Computed values

Calculations on BaTiS₄(001) in C2/c (13.9 Å film) with PET-MAD-S 1.6 (machine-learned potential) yield a γ_surf of 0.31 J/m². With HSE, we obtain for CaBiO₃(010) in P2₁/c (6.0 Å film) a γ_surf of 0.75 J/m². With r2SCAN+rVV10, we obtain for MoRuNi(010) in P2₁/m (8.4 Å film) (remark: doubtful: it includes the strain energy of another functional's geometry) a γ_surf of 2.99 J/m². Calculations on Co₂Pt₂Ni₃(100) in C2/m (4.0 Å film) with BEEF-vdW (remark: doubtful: it includes the strain energy of another functional's geometry) yield a γ_surf of 2.17 J/m². Calculations on Ti₂RhNiSb₂(112̄0) in R3m (10.5 Å film) with LDA (remark: doubtful: it includes the strain energy of another functional's geometry) yield a γ_surf of 1.62 J/m². Calculations on Ca₆Pt₅Ag(010) in Cmmm (22.0 Å film) with r²SCAN yield a γ_surf of 0.83 J/m². With GGA-PBEsol, we obtain for Cs₂PtF₄Cl₂(100) in I4/mmm (13.9 Å film) a γ_surf of 0.14 J/m². With WC, we obtain for Ni₂CuAl(110) in Pmmm (6.2 Å film) (remark: doubtful: it includes the strain energy of another functional's geometry) a γ_surf of 1.86 J/m². With HSEsol, we obtain for the (100) surface of Cs2N3Br in P4/mbm (6.3 Å film) (remark: doubtful: it includes the strain energy of another functional's geometry) a γ_surf of 0.15 J/m². With HSE, we obtain for the (11-20) surface of Hf2ZrVN4 in R3m (4.7 Å film) (remark: doubtful: it includes the strain energy of another functional's geometry) a γ_surf of 2.67 J/m². With LDA, we obtain for Cs₂KIrH₆(110) in Fm3̄m (6.2 Å film) (remark: doubtful: it includes the strain energy of another functional's geometry) a γ_surf of 0.35 J/m². Calculations on the (010) surface of Pb5Sn2S7 in P-1 (13.0 Å film) with PET-OMat-S (machine-learned potential) yield a γ_surf of 0.17 J/m². With SCAN+rVV10, we obtain for Ca₂PtO₄(100) in Pbam (5.7 Å film) (remark: doubtful: it includes the strain energy of another functional's geometry) a γ_surf of 2.17 J/m². With r²SCAN, we obtain for Ga₄P₃Sb(010) in Cm (7.9 Å film) a γ_surf of 0.70 J/m². Calculations on the (100) surface of Ag7Cu2 in P-1 (19.2 Å film) with HISS (remark: doubtful: it includes the strain energy of another functional's geometry) yield a γ_surf of 1.03 J/m². Calculations on Zr₄CuAs(101) in P4/mcc (8.3 Å film) with HSE12 (remark: doubtful: it includes the strain energy of another functional's geometry) yield a γ_surf of 1.75 J/m².